Calculated properties

## Si(100)-(2×1), with one OH and one H on each dimer, and every OH on the same side of the row, S atom (in F4S, which has no bond to the surface; bonded to 4 F) of reacted SF6 (split into F4S (with no bond to the surface) and 2 × F (on Si)), coverage 0.85 per nm²
r2SCAN ΔSCF on r2SCAN+rVV10 geometries results
remark: not checked against measurements; other products may be lower
S 2p3/2 CLS in the initial-state approximation, relative to S bonded to 6 F in an isolated SF6 molecule: -3.68 eV